DFT results

formula; space group; system; functional; Ru isomer shift relative to Ru metal [mm/s]; e²qQ for Ru [mm/s]; V_zz(Ru) [×10²¹ V/m²]; electric field gradient asymmetry η at the ruthenium nucleus
tetragonal SnRuIrO6; #102; ruthenium-99 Mössbauer spectra; r2SCAN; -0.26; 1.16; 15.0; 0.06